Calculated properties

CdMg₂S₂Se (No. 160), external pressure of 4 GPa; PET-OMat-S+D3(BJ) (machine-learned potential) (remark: without LO-TO splitting); highest optical phonon frequency at Γ: 373 cm⁻¹
TiMoReS6 (Cm); r²SCAN+D3(BJ) (remark: without LO-TO splitting); highest optical phonon frequency at Γ: 431 cm⁻¹
TaAl₂ (No. 191); DFT-HSE06 (remark: without LO-TO splitting); highest optical phonon frequency at Γ: 375 cm⁻¹
Al₂PAsO₈ (No. 65); SevenNet-l3i5 (machine-learned potential) (remark: without LO-TO splitting); highest optical phonon frequency at Γ: 826 cm⁻¹
V₂MoO₈ (No. 35), ε_biax = +2% in the (001) plane, all other strains zero; DFT-PBEsol (remark: without LO-TO splitting); highest optical phonon frequency at Γ: 960 cm⁻¹
Tl2HfCl2Br4 (C2/m); PET-OMAD-S (machine-learned potential) (remark: without LO-TO splitting); highest optical phonon frequency at Γ: 294 cm⁻¹
Ni₂Ga₂Al (No. 164); DFT-HSE06 (remark: without LO-TO splitting); highest optical phonon frequency at Γ: 352 cm⁻¹
Cs₂KMoBr₆ (No. 225), lattice fixed to that of Cs₂KMoCl₆; DFT-HSE06 (remark: without LO-TO splitting); highest optical phonon frequency at Γ: 263 cm⁻¹